Simulation summary

orthorhombic InGa2BP3Sb [#38] / r2SCAN+SOC / average volume per atom 21.1 Å³/atom
rhombohedral NaGeP [#160] / DFT (r2SCAN) / average volume per atom 21.5 Å³/atom